{"formula": "Mg2La3Ag", "sg": "P4/mmm", "case": "substitutional Cu impurity at the Ag site (Cu_Ag), 1/4 substitution", "xc": "HSE06", "density of states N(E) averaged over approximately EF ± 0.4 eV [states/eV per atom]": 0.841}